Simulation summary

formula & system & theory & remark & 0 K thermochemical threshold energy [eV] \\
\hline
gas-phase dissociative electron attachment e⁻ + Mo(tBu)F5 → MoF5⁻ + tBu & - & PBE0-D3(BJ)//ωB97X-D3(BJ) & not checked against measurements & -2.32 \\
gas-phase dissociative ionization e⁻ + CMe4 → CH2tBu⁺ (rearranged) + H + 2 e⁻ & parent molecule: neopentane & PBE0-D3(BJ)//ωB97X-D3(BJ) & - & 10.61 \\
gas-phase dissociative electron attachment e⁻ + MgH(tBu) → Mg(tBu)⁻ + H & - & CCSD(T)//ωB97X-D3(BJ) & not checked against measurements & 1.81 \\
gas-phase negative ion formation via e⁻ + GaHBr₂ → GaHBr + Br⁻ & - & CCSD(T)//ωB97X-D3(BJ) & not checked against measurements & 0.48 \\
gas-phase dissociative ionization e⁻ + ZnMePh → ZnPh⁺ + CH3 + 2 e⁻ & - & B2GP-PLYP-D3(BJ)//ωB97X-D3(BJ) & not checked against measurements & 10.13 \\
the gas-phase dissociative ionization e⁻ + CH3C≡CH → CH2C≡CH⁺ + H + 2 e⁻ & parent molecule: propyne & CCSD(T)//ωB97X-D3(BJ) & - & 12.55 \\
gas-phase ion-pair dissociation e⁻ + SnCl₂(OH)₂ → SnCl(OH)₂⁺ + Cl⁻ + e⁻ & - & PBE0-D3(BJ)//ωB97X-D3(BJ) & not checked against measurements & 8.37 \\
the gas-phase dissociative electron attachment e⁻ + SiH3(iPr) → SiH2(iPr)⁻ + H & - & ωB97M-V//ωB97X-D3(BJ) & not checked against measurements & 2.64 \\